Computed values

| Formula | Symmetry | Case | Functional | Remark | Result |
|---|---|---|---|---|---|
| covellite CuS | - | uniaxial strain ∥ [0001]: +3.6%, transverse dimensions constant | DFT-PBE | - | density of states within about 0.4 eV of the Fermi level 0.322 states/eV per atom; energy relative to the unstrained cell 9.564 meV/atom; uniaxial stress, positive in tension 4.880 GPa |
| wurtzite MgTe | P63mc, hexagonal | under biaxial strain of +1% in the (0001) plane | revPBE | - | electron effective mass 0.18 m_e |
| NiPdPt2Ge4 | Pm, monoclinic | uniaxial strain ε = -4.5% along [001] | DFT-PBEsol | - | longest distance from Ge to its first shell of neighbours 2.921 Å; mean transverse strain 1.660 % |
| Rb4Ca3CdCl12 | Im-3m | -0.75% uniaxial strain along [001] | DFT-PBEsol | - | electron effective mass 0.45 m_e |
| AgLi2 | P6/mmm, hexagonal | - | DFT-PBE | without LO-TO splitting | highest zone-center phonon 391 cm-1 |
| ordered Ba0.5Sr0.5TiO3 | Amm2, orthorhombic | - | DFT-PBEsol | - | lattice constant a 7.856 Å; lattice constant b 5.594 Å; lattice constant c 5.606 Å; density 5.617 g/cm³; mean distance to the nearest neighbour 2.067 Å; shortest distance from O to its first shell of neighbours 1.885 Å |
| Fe15Lu5C4 | P4/mmm, tetragonal | - | DFT-PBE | - | lattice constant a 3.934 Å; lattice constant c 19.00 Å |
| IrTi2HfSi4 | Pm, monoclinic | under biaxial strain of +1.2% in the (001) plane | DFT-PBE | - | volume 15.3 Å³/atom |
| As2Se3 | - | isolated sheet | DFT-PBE | - | electron affinity 4.51 eV |
| ordered Sc0.5In0.25Al0.25N | Pmmm, orthorhombic | - | DFT-PBEsol | - | longest distance from Sc to its first shell of neighbours 2.239 Å |
| ordered Mg0.5Cd0.5PbO2 | P4mm, tetragonal | - | DFT-r2SCAN | doubtful: it includes the strain energy of another functional's geometry | formation energy -1.45 eV/atom |
| HfGe2WO8 | Cmm2 | - | MACE-MPA-0 (machine-learned potential) | - | bulk modulus 186 GPa |
| ordered In0.5Ga0.5Se0.75Te0.25 | Fmm2, orthorhombic | shear strain of +3.6% between the [010] and [001] directions | DFT-PBEsol | - | mean distance to the nearest neighbour 2.641 Å; shortest distance from Te to its first shell of neighbours 2.638 Å; longest distance from Te to its first shell of neighbours 2.638 Å |
| SnGe | Imm2 | +1% biaxial strain in the (001) plane | vdW-DF-C09 | - | density of states within about 0.2 eV of the Fermi level 0.062 states/eV per atom |
| SnHfCa2O6 | Amm2, orthorhombic | - | SevenNet-0 (machine-learned potential) | without LO-TO splitting | highest zone-center phonon 783 cm-1 |
| Bi2SeS2 | - | isolated sheet | MS2 | - | ionization potential 5.24 eV |